First-principles data

Formula & Space group & Method & Remark & Formation energy [eV per atom] \\
\hline
URuIn5 & P4/mmm & MACE-MPA-0 (machine-learned potential) & not the ground state & -0.1 \\
Mg4La2NdPd4 & Immm & MACE-MPA-0 (machine-learned potential) & - & -0.7 \\
C6Cl2P2S4 & P2_1/c & HSE06+D3(BJ) & doubtful: it includes the strain energy of another functional's geometry & 0.1 \\
La2PdCuGe2 & P-6m2 & TM & - & -0.8 \\
ZnMn4Se2Te3 & I-4m2 & r²SCAN & - & -0.7 \\
Zr6SiGe5 & C2 & SevenNet-l3i5 (machine-learned potential) & - & -0.8 \\
Mg4LaIn3 & P4/mmm & GGA-PBEsol & - & -0.2 \\
Ba2SrWS6 & C2/m & r²SCAN & - & -1.6 \\
FeCu2Al4 & R-3m & optB88-vdW & doubtful: it includes the strain energy of another functional's geometry & -0.3 \\
Li2MgSn & F-43m & MS0 & - & -0.4 \\
SrMnCl4 & P2/m & rev-vdW-DF2 & - & -1.8 \\
IrSbTe & Pmn21 & HSE & doubtful: it includes the strain energy of another functional's geometry & -0.6 \\